Computed values

formula  space group  case  theory  remark  result
decomposition of Al(CH₃)₂Cl* to Al(CH₃)₂* + Cl* over aluminum-terminated Al₃Ta(110) with preadsorbed fluorine (15.1 atoms/nm²)  -  1.4 nm² cell  harmonic transition-state theory on optB88-vdW//rev-vdW-DF2  the same calculation in rev-vdW-DF2 missed its lab check on clean surfaces' barriers; the surface itself rearranges; the layer rearranges into a lower form than its reference; the layer has a lower arrangement that the search missed; counts from the reactant's rearranged layer; the search may have missed a lower arrangement of the layer; may include a further rebuilding of the surface; may be too fast, as any rise to the separated fragments isn't counted  log10 of the rate constant of the forward reaction in s⁻¹ at 200 °C 12.3; log10 of the rate constant of the forward reaction in s⁻¹ at 300 °C 12.4; log10 of the rate constant of the forward reaction in s⁻¹ at 400 °C 12.4
amorphous In-Ga-Zn oxide (In:Ga:Zn = 3:2:1)  -  In atom (bonded to 5 O at 2.07 to 2.23 Å), defect-free, quenched sample 3  HSE06 on r2SCAN geometries  such values missed their lab check, which had only other elements; a learned potential made the glass  ¹¹⁵In C_Q 278 MHz
an As vacancy near the interface of pseudomorphic Al0.25Ga0.75As on GaAs(001)  -  3.5 Å into the GaAs from interface 1, at a site bonded to 4 Ga  HISS  one site in one model; the defect moves or rebonds away from this site; not converged with the cell's size; the same calculation in HSE06 missed its lab check  -1/-3 CTL relative to the GaAs VBM 1.04 eV
non-crystalline In-Zn oxide of metal composition In:Zn = 5:1  -  O atom (bonded to 4 In at 2.11 to 2.29 Å), defect-free, quenched sample 3  HSE06 on r2SCAN geometries  such values missed their lab check; a learned potential made the glass; the sign means little, as η is near 1  electric quadrupole coupling constant C_Q of the O-17 nucleus -1.58 MHz
saddle point of the gas-phase protolysis reaction WOF₄ + (CH₃)₂NNH₂ → WO(CH₃N(CH₃)NH)F₃ + HF  -  singlet path  ωB97X-D3(BJ)  -  length of the forming H–F bond 1.12 Å; MBO of the forming H–F bond 0.55
amorphous indium tin zinc oxide (In:Sn:Zn = 1:1:1 in atomic ratio) with interstitial hydrogen  -  mean over O sites bonded to 1 In + 2 Sn + 1 Zn  r2SCAN  a learned potential made the glass; not checked against measurements  ΔE relative to the O-site average, q = +1 0.30 eV
Sc_Al in the surface plane of γ-TiAl(110) (Al termination)  -  indices of the four-atom cell  rev-vdW-DF2  this method missed its lab check on pure metals  Sc_Al defect formation energy with chemical potentials from solid Sc and solid Al 0.26 eV; E_seg (vs. equivalent site 5.5 Å deep, negative when this site is preferred) -1.26 eV
otherwise adsorbate-free GaSb(110) surface  -  reaction C2H5* + H* → C2H6(g) (recombinative desorption) at two top atoms that face each other across a trough (Ga-C2H5 and Sb-H), 1.58 nm² cell  r2SCAN+rVV10  -  d(C–H) at the TS (bond formed) 1.58 Å; d(Ga–C) at the TS (bond cleaved) 2.19 Å; d(Sb–H) at the TS (bond cleaved) 1.95 Å; νi(TS), lower bound 1135 1/cm
SiH₃ on Co/Si-terminated CoSi(100) with 0.6 iPr-dad nm⁻² preadsorbed  -  1.56 nm² cell, iPr-dad: 1,4-diisopropyl-1,4-diazabutadiene  optB88-vdW//rev-vdW-DF2  the same calculation in rev-vdW-DF2 missed its lab check on clean surfaces  E_f (vs. SiH₄(g), H₂(g)) -1.21 eV
free-OH-terminated a-SiO₂ with 1.4 HCl/nm² adsorbed (rearranged structure)  -  1.45 nm² cell  HSE06//r2SCAN+rVV10  a rebuilt layer, which a real surface needn't reach; one patch of a glass that a learned potential made  change in vacuum level on surface modification, aligned to the potential in the slab interior -0.06 eV
non-crystalline In-Zn oxide of metal composition In:Zn = 1:3  -  O atom (of those within 4 Å) whose 1s level changes most at an O vacancy (charge 0)  r2SCAN with a full core hole  such values missed their lab check; a learned potential made the glass; most sites may ionize in a larger cell; some sites aren't minima in HSE06; some sites include a lasting rearrangement of the glass  O K-edge absorption centroid shift relative to the same atom without the defect, averaged over 27 sites -0.04 eV; first-moment (centroid) shift ΔE of the O K-edge absorption versus the same atom in the defect-free host, lowest of 27 sites -0.55 eV; shift in the center of gravity of the O K-edge absorption spectrum relative to the same atom in the defect-free structure, highest value among 27 sites 0.13 eV; variability (1 SD) of the shift in the intensity-weighted mean energy of the O K-edge absorption across 27 sites 0.16 eV; defect-induced shift of the O K-edge XANES centroid for the same atom (mean of the 3 sites with 2 In + 2 Zn coordination) -0.16 eV; defect-induced shift of the O K-edge XANES centroid for the same atom (mean of the 4 sites with 3 In + 1 Zn coordination) -0.02 eV
substitutional Pd at a site 4.6 Å below the Mo(100) surface  -  -  rev-vdW-DF2  -  Pd z-coordinate relative to the top atoms of the clean slab (positive towards vacuum) -4.62 Å; Pd displacement from the ideal lattice site 0.02 Å; distance from the palladium atom to its nearest molybdenum neighbor 2.77 Å; AIM atomic charge q_Pd -0.82 e; maximum relaxation distance of any host atom 0.08 Å
SiBrCH₃* dissociating to CH₃* + SiBr* on Si/Ti-terminated C54 TiSi₂(131) in the a < b < c axis convention  -  -  optB88-vdW//rev-vdW-DF2  not checked against measurements  surface reaction energy ΔE, each adsorbate in its own cell 0.50 eV
NbN  Fm-3m  in tension along [211], other stresses relaxed  r2SCAN  in r2SCAN the structure is unstable, or nearly so, even before it's strained  stored elastic energy at 1% elongation 0.7 meV per atom; stored elastic energy at 2.5% elongation 4.6 meV per atom; stored elastic energy at 5% elongation 18.8 meV per atom; stored elastic energy at 7.5% elongation 40.8 meV per atom; stored elastic energy at 10% elongation 67.9 meV per atom; stored elastic energy at 12.5% elongation 97.3 meV per atom
non-crystalline Ga-Zn oxide of metal composition Ga:Zn = 1:2  -  O atom (neighbours Zn at 1.91 Å (which has 4 O), Zn at 1.96 Å (3 O), Zn at 2.00 Å (4 O), Zn at 2.14 Å (4 O); 2.91 Å from the defect) at an O vacancy (charge +2; the missing O was bonded to 3 Zn; nearest metals Zn at 1.8 Å, Zn at 1.9 Å, Ga at 3.0 Å, Ga at 3.1 Å and Ga at 3.2 Å)  r2SCAN with a full core hole  such values missed their lab check; a learned potential made the glass; includes a lasting rearrangement of the glass  O K-edge absorption onset shift relative to the same atom without the defect 0.41 eV; O K-edge XAS centroid shift vs. the same atom in the defect-free structure 0.24 eV
reaction Ni(CH2CHCH2)* + H* → Ni* + CH3CHCH2* on Ni/Si-terminated NiSi(010) (axes b < a < c)  -  -  rev-vdW-DF2  this method puts whole depositions too far uphill  surface reaction energy ΔE, each adsorbate in its own cell -0.24 eV